monoclinic Zr2Ta3Si4 (space group P21/c) by DFT-r2SCAN (remark: metallic, and in good metals electrons carry most of the heat) => bulk over shear modulus 1.55, longitudinal sound speed 6.13 km/s, transverse sound speed 3.61 km/s, mean sound speed 4.00 km/s, Debye temperature 468 K, minimum lattice thermal conductivity 1.1 W/(m K)
tetragonal MnPd6Ge (space group P4/mmm) by DFT-r2SCAN (remark: metallic, and in good metals electrons carry most of the heat) => bulk over shear modulus 3.83, longitudinal sound speed 4.59 km/s, transverse sound speed 2.02 km/s, mean sound speed 2.28 km/s, Debye temperature 277 K, minimum lattice thermal conductivity 0.80 W/(m K)
monoclinic ScTaS4 (space group P2/m) by r2SCAN+rVV10 => bulk over shear modulus 1.38, longitudinal sound speed 4.07 km/s, transverse sound speed 2.48 km/s, mean sound speed 2.73 km/s, Debye temperature 294 K, minimum lattice thermal conductivity 0.66 W/(m K)
tetragonal SrZnAl3 (space group I4mm) by DFT-r2SCAN (remark: metallic, and in good metals electrons carry most of the heat) => bulk over shear modulus 1.24, longitudinal sound speed 5.88 km/s, transverse sound speed 3.67 km/s, mean sound speed 4.04 km/s, Debye temperature 436 K, minimum lattice thermal conductivity 0.97 W/(m K)
triclinic La2Sb2O7 (space group P1) by DFT-r2SCAN => bulk over shear modulus 1.78, longitudinal sound speed 5.23 km/s, transverse sound speed 2.97 km/s, mean sound speed 3.30 km/s, Debye temperature 397 K, minimum lattice thermal conductivity 1.0 W/(m K)
orthorhombic Ba2LaAlS5 (space group Cmc21) by r2SCAN+rVV10 => bulk over shear modulus 2.00, longitudinal sound speed 4.26 km/s, transverse sound speed 2.33 km/s, mean sound speed 2.60 km/s, Debye temperature 258 K, minimum lattice thermal conductivity 0.55 W/(m K)
monoclinic Sc3Pd7 (space group C2/m) by DFT-r2SCAN (remark: metallic, and in good metals electrons carry most of the heat) => bulk over shear modulus 2.55, longitudinal sound speed 5.01 km/s, transverse sound speed 2.54 km/s, mean sound speed 2.85 km/s, Debye temperature 336 K, minimum lattice thermal conductivity 0.88 W/(m K)
NaTaCl6 (space group P21/c) by r2SCAN+rVV10 => bulk over shear modulus 1.92, longitudinal sound speed 2.66 km/s, transverse sound speed 1.47 km/s, mean sound speed 1.64 km/s, Debye temperature 167 K, minimum lattice thermal conductivity 0.36 W/(m K)
monoclinic Ti3Ni2Rh2As4 (space group Pm) by DFT-r2SCAN (remark: metallic, and in good metals electrons carry most of the heat) => bulk over shear modulus 2.49, longitudinal sound speed 5.66 km/s, transverse sound speed 2.89 km/s, mean sound speed 3.24 km/s, Debye temperature 389 K, minimum lattice thermal conductivity 1.0 W/(m K)
monoclinic Hg3O2Cl2 (space group P21/c) by DFT-r2SCAN => bulk over shear modulus 4.23, longitudinal sound speed 3.07 km/s, transverse sound speed 1.30 km/s, mean sound speed 1.47 km/s, Debye temperature 162 K, minimum lattice thermal conductivity 0.43 W/(m K)
monoclinic La3NiGe3 (space group C2/m) by DFT-r2SCAN (remark: metallic, and in good metals electrons carry most of the heat) => bulk over shear modulus 1.92, longitudinal sound speed 4.12 km/s, transverse sound speed 2.29 km/s, mean sound speed 2.55 km/s, Debye temperature 262 K, minimum lattice thermal conductivity 0.58 W/(m K)
Sc6ON5 (space group C2/m) by DFT-r2SCAN (remark: metallic, and in good metals electrons carry most of the heat) => bulk over shear modulus 1.29, longitudinal sound speed 9.91 km/s, transverse sound speed 6.12 km/s, mean sound speed 6.75 km/s, Debye temperature 896 K, minimum lattice thermal conductivity 2.5 W/(m K)